First-principles data

| compound | space group | system | theory | remark | result |
|---|---|---|---|---|---|
| C4H8N10O8 | P-1 | at a pressure of 3 GPa | HSE06+D3(BJ) | doubtful: the cell isn't fully relaxed | mean electron mass 3.83 m_e |
| CdZnMg4S6 | C2 | - | r²SCAN | - | volume 17.8 Å³/atom |
| Si6CSn4Ge | P1 | - | HSE06 | - | theoretical band gap 0.36 eV |
| AlAuSe2 | I-42d | at the lattice parameters of AgAlSe2 | HSE06 | - | theoretical band gap 1.11 eV |
| tetragonal calcium titanium oxide perovskite | - | uniaxially strained by -2.25% along [001] | r²SCAN | doubtful | mean electron mass 0.79 m_e |
| BiNbO4 (bismuth niobate) | Cmcm | at the lattice parameters of BiVO4 | r²SCAN | - | onset of strong absorption (10 per μm) 4.050 eV; reflectance at 589 nm 15.08 %; refractive index at 589 nm 2.270; extinction coefficient at 589 nm 0.000; refractive index at 193 nm 2.411; extinction coefficient at 193 nm 1.193 |
| Pt5Cr | P4/mmm | - | mBEEF | - | density of states within about 0.2 eV of the Fermi level 1.130 states/eV per atom; spin polarisation near the Fermi level 19.93 %; largest spin moment on one atom 2.725 μB |
| NiPtRu4 | Cm | Cm atomic arrangement with 50% mixed pairs | PBEsol | - | bulk modulus 316 GPa |
| VNi7 | Fm-3m | +1% biaxial strain in the (001) plane | r²SCAN | doubtful | density of states within about 0.2 eV of the Fermi level 0.933 states/eV per atom; spin polarisation near the Fermi level -76.81 %; largest spin moment on one atom 0.996 μB |
| AuVTi2 | P4/mmm | - | TPSS | doubtful: it includes the strain energy of another functional's geometry | energy relative to the P42/mmc structure 10.35 meV/atom |
| A15 PtMo3 | - | - | LAK | - | density of states within about 0.2 eV of the Fermi level 1.109 states/eV per atom |
| Cd4BeS5 | I-4 | +2.25% (001) biaxial strain | HSE06 | - | volume 23.1 Å³/atom |
| Sn4Co3 | R-3m | - | r²SCAN | - | energy of formation 0.19 eV/atom |
| famatinite-type GaIn3As4 | - | uniaxially strained by -1.5% along [001] | BEEF-vdW | - | volume 28.5 Å³/atom |
| AlInSe3 | R3m | - | HSE06+D3 | - | volume 24.9 Å³/atom |
| HfCdCu2Se4 | I-42m | - | HSE06 | - | theoretical smallest direct gap 2.122 eV |
| ZrGeTe4 | Cmc21 | at 1.5 GPa | rev-vdW-DF2 | doubtful: the gap is so narrow that the bands may be crossed or inverted | theoretical smallest direct gap 0.147 eV |
| ZnCd3Se4 | P-43m | - | PBEsol+D3 | - | hole mass (harmonic mean over directions) 0.147 m_e |
| NbTaO5 | Pm | at a pressure of 10 GPa | PBEsol | - | volume 12.1 Å³/atom |
| SnZnCl6 | P-3 | - | HSE06 | - | energy of formation -0.99 eV/atom |
| Ga4Au3NiCa2 | P-4m2 | - | PBEsol | - | energy of formation -0.54 eV/atom |
| LaPd3B | Pm-3m | - | HISS | - | density of states within about 0.2 eV of the Fermi level 0.618 states/eV per atom |
| AlGaInTe3 | Cm | - | r²SCAN+D3(BJ) | - | theoretical band gap 1.44 eV |
| C6H2Br4 | P21/c | - | LDA | - | mean electron mass 1.42 m_e |
| W2NbS2Se4 | P3m1 | - | r²SCAN+rVV10 | - | density of states within about 0.2 eV of the Fermi level 0.349 states/eV per atom |
| CdRb2Ge | Cmcm | - | LAK | doubtful: it includes the strain energy of another functional's geometry | energy of formation -0.19 eV/atom |
| PbAlSb | P-3m1 | - | HSE06 | doubtful: it includes the strain energy of another functional's geometry | energy of formation 0.07 eV/atom |
| AlGaSb2 | Cm | - | MACE-MPA-0 (machine-learned potential) | without LO-TO splitting | top optical phonon 201 cm-1 |
| HRhS2 | Pmn21 | -0.8% (010) biaxial strain | HSE06+D3 | - | volume 15.7 Å³/atom |
| Ir (iridium) | - | +3% (110) biaxial strain, out-of-plane dimension fixed | r²SCAN | - | density of states within about 0.2 eV of the Fermi level 0.999 states/eV per atom; mean Fermi velocity 7.306 10⁵ m/s; energy relative to the unstrained cell 66.69 meV/atom; mean in-plane stress, positive in tension 23.04 GPa |
| WZr4C4 | I4/m | - | PET-OMat-S (machine-learned potential) | - | bulk modulus 192 GPa |
| Cd2Rh3Ba | P6/mmm | - | PET-OMAD-S (machine-learned potential) | - | shear modulus (Hill average) 49.54 GPa; Young's modulus (Hill average) 128.9 GPa; elastic constant C11 156.3 GPa; elastic constant C12 69.63 GPa; elastic constant C13 78.18 GPa; elastic constant C33 225.0 GPa |